## SiHF2* → SiF2* + H* on C49 TiSi2(021) (Si-terminated, a < c < b setting)
harmonic transition-state theory on r2SCAN+rVV10//rev-vdW-DF2 results
remark: the same calculation in rev-vdW-DF2 missed its lab check on barriers; the barrier may be too low, as DFT didn't follow the whole path
log10 k_fwd (s⁻¹) at 200 °C: 7.3
log10 k_fwd (s⁻¹) at 300 °C: 8.3
log10 k_fwd (s⁻¹) at 400 °C: 9.0
log10 of the backward rate constant in site⁻¹ s⁻¹ at 300 °C and unit coverages: 4.7

## reaction Ru(chd)(CO)2* → Ru(CO)2* + chd* on Al-terminated RuAl(100), chd: 1,3-cyclohexadiene
harmonic transition-state theory on r2SCAN+rVV10//rev-vdW-DF2 results
remark: the same calculation in rev-vdW-DF2 missed its lab check on barriers; no saddle was found on the path
log10 k_fwd (s⁻¹) at 200 °C: 4.0
log10 k_fwd (s⁻¹) at 300 °C: 5.8
log10 k_fwd (s⁻¹) at 400 °C: 7.0
log10 of the backward rate constant in site⁻¹ s⁻¹ at 300 °C and unit coverages: 5.1

## elementary step CH3C(CH3)CH3* → CH3C(CH2)CH3* + H* at the N/Ti-terminated (100) surface of TiN
harmonic transition-state theory on optB88-vdW//rev-vdW-DF2 results
remark: the same calculation in rev-vdW-DF2 missed its lab check on barriers; a much lower path may exist
log10 k_fwd (s⁻¹) at 200 °C: 1.1
log10 k_fwd (s⁻¹) at 300 °C: 3.4
log10 k_fwd (s⁻¹) at 400 °C: 5.1
log10 of the backward rate constant in site⁻¹ s⁻¹ at 300 °C and unit coverages: 6.2

## the reaction Ru(C2H5)(Cp)* → Ru(C2H5)* + (Cp)* on Ru(10-11)
harmonic transition-state theory on r2SCAN+rVV10//rev-vdW-DF2 results
remark: the same calculation in rev-vdW-DF2 missed its lab check on barriers; the barrier may be far too high, as the path may not begin at the reactant's lowest pose
log10 k_fwd (s⁻¹) at 200 °C: 4.9
log10 k_fwd (s⁻¹) at 300 °C: 6.2
log10 k_fwd (s⁻¹) at 400 °C: 7.1
log10 of the backward rate constant in site⁻¹ s⁻¹ at 300 °C and unit coverages: -0.2

## the reaction AlH(CH3)2Br* → AlH(CH3)2* + Br* on Al-terminated Al3Ti(110)
harmonic transition-state theory on optB88-vdW//rev-vdW-DF2 results
remark: the same calculation in rev-vdW-DF2 missed its lab check on barriers
log10 k_fwd (s⁻¹) at 200 °C: 10.8
log10 k_fwd (s⁻¹) at 300 °C: 11.2
log10 k_fwd (s⁻¹) at 400 °C: 11.4
log10 of the backward rate constant in site⁻¹ s⁻¹ at 300 °C and unit coverages: 11.2

## loss of one Br atom from adsorbed SiBr2N(CH3)2 to the surface, forming SiBrN(CH3)2* and Br*, on Si-terminated NbSi2(10-12)
harmonic transition-state theory on RPBE//rev-vdW-DF2 results
log10 k_fwd (s⁻¹) at 200 °C: 8.3
log10 k_fwd (s⁻¹) at 300 °C: 9.1
log10 k_fwd (s⁻¹) at 400 °C: 9.6
log10 of the backward rate constant in site⁻¹ s⁻¹ at 300 °C and unit coverages: 5.7

## the reaction NH2NH* → NHNH* + H* on Ir(111) precovered with 13.6 F per nm², 1.03 nm² cell
harmonic transition-state theory on rev-vdW-DF2 results
remark: this method missed its lab check on clean surfaces' barriers; the barrier may be too high, as the path starts above the reactants' lowest state
log10 k_fwd (s⁻¹) at 200 °C: 1.7
log10 k_fwd (s⁻¹) at 300 °C: 3.7
log10 k_fwd (s⁻¹) at 400 °C: 5.2
log10 of the backward rate constant in site⁻¹ s⁻¹ at 300 °C and unit coverages: 5.5

## surface decomposition of SiH3F* to SiH3* + F* on the Si termination of tetragonal-phase WSi2(112)
harmonic transition-state theory on r2SCAN+rVV10//rev-vdW-DF2 results
remark: the same calculation in rev-vdW-DF2 missed its lab check on barriers
log10 k_fwd (s⁻¹) at 200 °C: 4.8
log10 k_fwd (s⁻¹) at 300 °C: 5.9
log10 k_fwd (s⁻¹) at 400 °C: 6.6
log10 of the backward rate constant in site⁻¹ s⁻¹ at 300 °C and unit coverages: -5.9
log10 of the reactive sticking coefficient at 300 °C: -6.6

## elementary step *SiCl2N(C(CH3)(NCH(CH3)2))(CH(CH3)2) → *SiClN(C(CH3)(NCH(CH3)2))(CH(CH3)2) + *Cl on the Co/Si termination of CoSi(100)
harmonic transition-state theory on RPBE//rev-vdW-DF2 results
log10 k_fwd (s⁻¹) at 200 °C: 7.2
log10 k_fwd (s⁻¹) at 300 °C: 8.1
log10 k_fwd (s⁻¹) at 400 °C: 8.8
log10 of the backward rate constant in site⁻¹ s⁻¹ at 300 °C and unit coverages: 6.8

## the reaction CHNH* → HCN* + H* on Si-terminated MnP-type RhSi(011) (axes b < a < c)
harmonic transition-state theory on rev-vdW-DF2 results
remark: this method missed its lab check on barriers
log10 k_fwd (s⁻¹) at 200 °C: -0.4
log10 k_fwd (s⁻¹) at 300 °C: 1.9
log10 k_fwd (s⁻¹) at 400 °C: 3.6
log10 of the backward rate constant in site⁻¹ s⁻¹ at 300 °C and unit coverages: 5.7

## reaction AlH(N(CH3)2)2* → AlH(N(CH3)2)* + N(CH3)2* on Al/Rh-terminated RhAl(110)
harmonic transition-state theory on optB88-vdW//rev-vdW-DF2 results
remark: the same calculation in rev-vdW-DF2 missed its lab check on barriers
log10 k_fwd (s⁻¹) at 200 °C: 4.4
log10 k_fwd (s⁻¹) at 300 °C: 6.1
log10 k_fwd (s⁻¹) at 400 °C: 7.3
log10 of the backward rate constant in site⁻¹ s⁻¹ at 300 °C and unit coverages: 10.1
log10 of the reactive sticking coefficient at 300 °C: 0.0

## the reaction Ru(cyclo[CH2CHCHCHCHCH])(C6H6)* → Ru(C6H6)* + cyclo[CH2CHCHCHCHCH]* on Ru/Si-terminated CsCl-type RuSi(110)
harmonic transition-state theory on RPBE//rev-vdW-DF2 results
log10 k_fwd (s⁻¹) at 200 °C: 6.8
log10 k_fwd (s⁻¹) at 300 °C: 8.2
log10 k_fwd (s⁻¹) at 400 °C: 9.1
log10 of the backward rate constant in site⁻¹ s⁻¹ at 300 °C and unit coverages: -9.3